Simulation summary

cubic Ca₃AlO (Pm3̄m), (100)-oriented surface / RPBE / adsorption energy of N by RPBE -1.55 eV
triclinic Sr₇CaRu₈F₄₈ (P1̄) / r2SCAN meta-GGA / density 4.84 g/cm³ / energy above competing phases 8 meV/atom / cohesive energy 4.54 eV/atom
monoclinic NaV₃O₈ (P2₁/m) / r2SCAN+U / formation energy -2.35 eV per atom
ZrNiAu (I4mm) / r2SCAN, harmonic / lowest optical phonon at Γ (negative if imaginary) by r2SCAN 124 cm⁻¹ / highest phonon at Γ without the LO shift by r2SCAN 208 cm⁻¹ / lowest phonon among the waves that double the cell (negative if imaginary) by r2SCAN 44 cm⁻¹ / most imaginary phonon (negative, or 0 if there is none) by r2SCAN 0 cm⁻¹ / top of the phonon spectrum by r2SCAN 235 cm⁻¹ / mean phonon frequency by r2SCAN 133 cm⁻¹
quadruple perovskite NaCu₃Ru₄O₁₂, (110)-oriented surface / r2SCAN meta-GGA / surface energy 1.44 J/m²
orthorhombic La₂Ti₂O₇ (Cmc2₁) / r2SCAN+rVV10 / calculated band gap 3.24 eV [expt.: La2Ti2O7 (P21): optical gap 4.0 eV]
monoclinic SbTeSe₄ (P2/m) / r2SCAN+rVV10 / shear modulus 15 GPa / Young's modulus 39 GPa
tetragonal Rb₂HgO₂ (I4/mmm) / HSE06 hybrid DFT / calculated least direct gap 3.65 eV / calculated band gap with spin-orbit coupling 3.45 eV